{"formula": "SnPb₃Ba₂S₆", "sg": "C2, no. 5", "xc": "DFT-r2SCAN", "remark": "doubtful: the cell and its end members may not have kept one structure", "mixing energy relative to Ba₅SnS₆ and Pb₅SnS₆ in the C2/m structure [meV per atom]": -3.074}